DFT results

| formula | case | method | remark | result |
|---|---|---|---|---|
| indium-doped germanium (Fd-3m) with a substitutional dopant concentration of 6.8×10²⁰ cm⁻³ (1.56 at.%) | periodically repeated neutral dopants, lattice constants fixed at the undoped r2SCAN values | r2SCAN meta-GGA | - | direction-averaged linear strain of the lattice at zero stress 0.253 %; dopant lattice expansion coefficient β = (Δa/a)/N 3.71 Å3 |
| SiGe (F-43m) at a substitutional In doping level of 8.7×10²⁰ cm⁻³ (Si-site dopant fraction x = 3.7%) | ordered alloy, periodically repeated neutral dopants, lattice constants fixed at the undoped r2SCAN values | r2SCAN meta-GGA | not checked against measurements | direction-averaged linear strain of the lattice at zero stress 0.355 %; dopant lattice expansion coefficient β = (Δa/a)/N 4.09 Å3; calculated bandgap shift caused solely by the dopants' lattice strain 0.016 eV |